Q: What does transition-state theory with Eckart tunneling on PBE0-D3(BJ)//ωB97X-D3(BJ) give for the gas-phase ligand metathesis of trimethyl(methylcyclopentadienyl)platinum with TiCl4 giving chlorodimethyl(methylcyclopentadienyl)platinum and Ti(CH3)Cl3 (remark: not checked against measurements)?
A: The log10 of the rate constant in cm³ molecule⁻¹ s⁻¹ (100 °C, high-pressure limit) is -38.9, the log10 of the rate constant in cm³ molecule⁻¹ s⁻¹ (200 °C, high-pressure limit) is -34.0, the log10 of the rate constant in cm³ molecule⁻¹ s⁻¹ (300 °C, high-pressure limit) is -30.8 and the log10 of the rate constant in cm³ molecule⁻¹ s⁻¹ (400 °C, high-pressure limit) is -28.5.

Task: estimate the r2SCAN result for a technetium-for-silicon substitution (Tc_Si) in α-quartz silicon dioxide (net spin 1 μB at charge +2 and 2 μB at charge +1).
Answer: mass-weighted displacement ΔQ between the charge states (+2/+1) 2.20 amu^½ Å and largest displacement of an atom between the charge states (+2/+1) 0.26 Å

Task: estimate the RPBE//rev-vdW-DF2 result for the dissociation of adsorbed AlI3 into adsorbed AlI2 and I on Al/Co-terminated CoAl(110) with 6.6 preadsorbed Cl atoms per nm² (0.91 nm² cell) (remark: the saddle has no imaginary mode on a rigid slab; the layer rearranges into a higher form than its reference, and a lower one may exist; any barrier to entering the layer is left out).
Answer: energy of the transition state relative to the gas-phase reactant 1.10 eV

Task: estimate the DD-RSH-CAM result for a tin-for-selenium substitution (Sn_Se) in orthorhombic antimony(III) selenide (Pnma) (on the 4c site with 3 Sb neighbours at a mean 2.87 Å) (remark: a charge may not be stable; a lower state may be missing).
Answer: transition level above valence band (0/-2) 1.13 eV and transition level below conduction band (0/-2) 0.24 eV

Q: What does rev-vdW-DF2 on r2SCAN+rVV10 geometries give for the reaction Si-O + HCl → Si-Cl + H-O of one molecule with one Si-O bond in Hf2Si2O5N2 in the amorphous state (at one 1.61 Å bond picked for a low transition state, with the attacked Si bonded to 3 O and 1 N, and the leaving O to 2 Si at an angle of 176° to the bond) (remark: not checked against measurements; a learned potential made the glass; the search is unsure in glasses with a metal)?
A: The energy of the molecule beside the bond before it reacts (relative to the free gas and the empty glass) is 0.28 eV.

Task: estimate the r2SCAN with a full core hole result for an O atom (neighbours In at 2.04 Å (which has 6 O), In at 2.09 Å (6 O), In at 2.18 Å (5 O)) in a-InGaO (In:Ga = 2:1) (defect-free, quenched sample 6, rearranged to a lower form, 1 eV broadening, energy scale calibrated to ZnO's measured peak) (remark: such values missed their lab check; a learned potential made the glass).
Answer: onset of the O K-edge absorption (where the cross-section reaches 0.25 Mb) 531.40 eV, centroid of the O K-edge absorption (over 528 to 548 eV) 538.40 eV, peak energy of the O K-edge absorption (1st of 2 peaks) 533.2 eV and peak energy of the O K-edge absorption (2nd of 2 peaks) 540.3 eV

Q: What does r2SCAN+rVV10 give for the reaction Na-O + NH3 → Na-NH2 + H-O of one molecule with one Na-O bond in Na2Si2O5 in the amorphous state (at one 2.33 Å bond picked as typical, with the attacked Na bonded to 5 O, and the leaving O to 1 Si and 3 Na at angles of 94°, 101° and 113° to the bond) (remark: this method missed its lab check on reaction energies; a learned potential made the glass; other bonds change too; the search is unsure in glasses with a metal; the attacked bond doesn't fully break)?
A: The reaction energy (from the free gas and the empty glass, negative if favourable) is 1.63 eV.

Q: What does r2SCAN+rVV10 give for ClF3/Ta(110), clean surface (coverage 0.81 per nm², reacted: split into Cl (on Ta) and 3 × F (on Ta), 3 Cl-F bonds opened)?
A: The nonlocal dispersion term of the adsorption energy is -0.39 eV.

Task: estimate the RPBE//r2SCAN+rVV10 result for the etch step (*N)3Si(OH) + H2O(g) + H2O(g) → (*N)2Si(OH)2 + *NH + H2O(g) (H2O breaking the Si-N back bond, with a second H2O as the proton's relay) on β-phase Si3N4 (10-10) surface functionalized with NH2 at 4.5 groups/nm² and NH at 4.5 groups/nm² (1.32 nm² cell) (remark: not checked against measurements; a better way to the gas may need less).
Answer: desorption energy of the gaseous product -0.05 eV

Task: estimate the ωB97X-D3(BJ) result for the reactant complex of the gas-phase abstraction Ti(N(CH3)2)2Cl2 + Cl → Ti(CH3NCH2)(N(CH3)2)Cl2 + HCl (doublet).
Answer: C-H distance (bond that the reaction breaks) 1.10 Å, C-H Mayer bond order (bond that the reaction breaks) 0.94, Cl-H distance (bond that the reaction forms) 2.94 Å and Cl-H Mayer bond order (bond that the reaction forms) 0.00

Task: estimate the r2SCAN result for Pb segregated at the Σ9 (114)[1-10] symmetric tilt grain boundary in bcc Mo (one solute atom per 0.84 nm²) (remark: not checked against measurements).
Answer: free-surface segregation energy from a substitutional site in bulk Mo (negative if bound) (solute at its most stable site on either fracture surface) -4.20 eV

Task: estimate the PBEsol on r2SCAN geometries result for Au migration by the vacancy mechanism in MoP (P-6m2) (on P's site, paired with a vacancy of P, rich limits set by the pure elements or spontaneous vacancies, ignoring other compounds) (remark: the same calculation in r2SCAN missed its lab check; diffusion in real samples may be far faster).
Answer: activation energy of diffusion with equilibrium vacancies (Mo-rich) 3.37 eV and activation energy of diffusion with equilibrium vacancies (P-rich) 4.90 eV

Task: estimate the r2SCAN+rVV10 result for titanium-doped Hf0.25Zr0.75O2 in the polar Pca2_1 phase, Ti on 3.12% of cation sites (stress-free, one quasi-random Zr24Hf7TiO64 cell) (remark: not checked against measurements).
Answer: calculated band gap (counting any defect levels) 3.42 eV

Q: What does harmonic transition-state theory on optB88-vdW//rev-vdW-DF2 give for the reaction Hf(CH3O)(MeCp)(CH3)* → Hf(CH3O)(MeCp)* + CH3* on Si-terminated HfSi(210) (axes b < c < a) (remark: the same calculation in rev-vdW-DF2 missed its lab check on barriers)?
A: The log10 of the forward rate constant in s⁻¹ (200 °C) is 3.1, the log10 of the forward rate constant in s⁻¹ (300 °C) is 4.8, the log10 of the forward rate constant in s⁻¹ (400 °C) is 6.0 and the log10 of the backward rate constant in s⁻¹ (300 °C, per site at unit coverages) is 10.3.

Task: estimate the HISS result for Mg on Zr's site in monoclinic ZrO2 (P21/c) (net spin 1 μB at charge -1 and 0 μB at charge -2) (remark: one charge is never the lowest (negative U)).
Answer: mass-weighted displacement ΔQ between the charge states (-1/-2) 2.61 amu^½ Å and largest displacement of an atom between the charge states (-1/-2) 0.19 Å

Task: estimate the optB88-vdW on rev-vdW-DF2 geometries result for an ordered monolayer of the phosphonic acid C11H25O4P (R-PO(OH)2 → RPO3H* + ½ H2, R = 11-hydroxyundecyl) on clean RuAl(110) surface (3.19 molecules per nm², 2 per cell) (remark: this kind of calculation missed its lab check; r2SCAN+rVV10's magnetism here may be an artefact; such changes were mostly too negative; noisy by about 0.05 eV).
Answer: change in work function on coating -0.65 eV